Calculated properties

FeCo, slab model of the (010) surface, t_film ≈ 12 Å, surface ∥ parent {110}_cubic by DFT-LDA → density of states within about 0.2 eV of the Fermi level 1.086 states/eV per atom, spin polarisation near the Fermi level -61.65 %, largest spin moment on one atom 2.735 μB
theta-TaN(11-20) surface, film thickness 5.9 Å by revPBE → density of states within about 0.2 eV of the Fermi level 0.560 states/eV per atom
V2Cl [C222, No. 21] by GGA-PBE → density of states within about 0.2 eV of the Fermi level 1.050 states/eV per atom, mean Fermi velocity 2.261 10⁵ m/s
BiYbSb(010) surface [Amm2, No. 38], film thickness 6.9 Å by GGA-PBE (remark: doubtful) → density of states within about 0.2 eV of the Fermi level 1.251 states/eV per atom
Ta2CN [P3m1], (11-20) surface, 9.7 Å film by GGA-PBEsol → density of states within about 0.2 eV of the Fermi level 0.488 states/eV per atom
hcp Fe(0001) surface [P63/mmc, No. 194], film thickness 9.6 Å by rSCAN (remark: doubtful) → density of states within about 0.2 eV of the Fermi level 1.613 states/eV per atom
W [Im-3m], (111) surface, 3.6 Å film by GGA-PBE → density of states within about 0.2 eV of the Fermi level 1.725 states/eV per atom
HfTiCrN3(110) surface [I4mm, No. 107], film thickness 8.6 Å by DFT-LDA → density of states within about 0.2 eV of the Fermi level 0.270 states/eV per atom, spin polarisation near the Fermi level -16.89 %, largest spin moment on one atom 3.027 μB
InCr2(110) surface [I4/mmm, No. 139], film thickness 8.5 Å by r²SCAN+rVV10 → density of states within about 0.2 eV of the Fermi level 0.602 states/eV per atom
Zn2NiPt, slab model of the (110) surface, ~9 Å thick ({101} of the parent tetragonal lattice), outermost Ni replaced by Cu by r2SCAN meta-GGA → density of states within about 0.2 eV of the Fermi level 0.286 states/eV per atom
ZnMn(110) surface [Pm-3m, No. 221], film thickness 4.2 Å by GGA-PBE (remark: not the ground state) → density of states within about 0.2 eV of the Fermi level 1.433 states/eV per atom, largest spin moment on one atom 3.329 μB
Cu3Al, slab model of the (111) surface, t ≈ 8 Å, outermost Al atoms replaced with Sb by GGA-PBE (remark: doubtful) → density of states within about 0.2 eV of the Fermi level 0.296 states/eV per atom
NiPdSi2 [Pmn21, No. 31] by RPBE → density of states within about 0.2 eV of the Fermi level 0.291 states/eV per atom
Co2PBr(11-20) surface [P-6m2, No. 187], film thickness 9.8 Å by GGA-PBEsol → density of states within about 0.2 eV of the Fermi level 0.930 states/eV per atom
MoWC2S2 [Cm, No. 8] by GGA-PBE → density of states within about 0.2 eV of the Fermi level 0.355 states/eV per atom
dhcp K(10-10) surface, film thickness 12.2 Å by GGA-PBEsol → density of states within about 0.2 eV of the Fermi level 0.801 states/eV per atom
MoWGeSi3 [P4mm, No. 99] by GGA-PBEsol → density of states within about 0.2 eV of the Fermi level 0.103 states/eV per atom
Al2Ni2CoTi(010) surface [Amm2, No. 38], film thickness 8.1 Å by r²SCAN+rVV10 → density of states within about 0.2 eV of the Fermi level 0.720 states/eV per atom
NiMo(110) surface [P4/nmm, No. 129], film thickness 11.1 Å by GGA-PBEsol → density of states within about 0.2 eV of the Fermi level 1.299 states/eV per atom
PtVSe2Te2 [Cm, No. 8] by optB88-vdW → density of states within about 0.2 eV of the Fermi level 0.475 states/eV per atom, spin polarisation near the Fermi level 37.29 %, largest spin moment on one atom 1.015 μB
AuGa2 [Fm-3m], (111) surface, 14.3 Å film by r2SCAN meta-GGA → density of states within about 0.2 eV of the Fermi level 0.385 states/eV per atom
NbSb2(010) surface [C2/m, No. 12], film thickness 3.6 Å by r2SCAN meta-GGA → density of states within about 0.2 eV of the Fermi level 0.639 states/eV per atom
Heusler Ni2MnSb(110) surface [Fm-3m, No. 225], film thickness 4.2 Å by r2SCAN meta-GGA → density of states within about 0.2 eV of the Fermi level 0.611 states/eV per atom, spin polarisation near the Fermi level -51.10 %, largest spin moment on one atom 4.054 μB
In3Ag2(10-10) surface [P-3m1, No. 164], film thickness 12.2 Å by AM05 → density of states within about 0.2 eV of the Fermi level 0.476 states/eV per atom
fluorite-type In2Au(110) surface, film thickness 6.9 Å by GGA-PBEsol (remark: doubtful) → density of states within about 0.2 eV of the Fermi level 0.399 states/eV per atom
NbTaC2(11-20) surface [R-3m, No. 166], film thickness 7.9 Å by r2SCAN meta-GGA → density of states within about 0.2 eV of the Fermi level 0.420 states/eV per atom
Ge5SiC2 [P3m1], (11-20) surface, 5.4 Å film by GGA-PBE → density of states within about 0.2 eV of the Fermi level 0.432 states/eV per atom
Heusler Ni2MnSn [Fm-3m], (110) surface, 8.4 Å film by r2SCAN meta-GGA → density of states within about 0.2 eV of the Fermi level 0.589 states/eV per atom, spin polarisation near the Fermi level -23.06 %, largest spin moment on one atom 4.068 μB
osbornite (TiN), (001) surface, film thickness 4.2 Å by GGA-PBE → density of states within about 0.2 eV of the Fermi level 0.572 states/eV per atom
FeAgAs(001) surface [P4/nmm, No. 129], film thickness 18.3 Å by revPBE (remark: doubtful) → density of states within about 0.2 eV of the Fermi level 0.487 states/eV per atom
3R-NbSe2, 2D slab, 2L by rev-vdW-DF2 (remark: doubtful: the k-mesh, or the interpolation on it, may be too coarse) → density of states within about 0.2 eV of the Fermi level 0.913 states/eV per atom
TiSi, slab model of the (100) surface, thickness: approx. 7 Å by DFT-LDA → density of states within about 0.2 eV of the Fermi level 0.740 states/eV per atom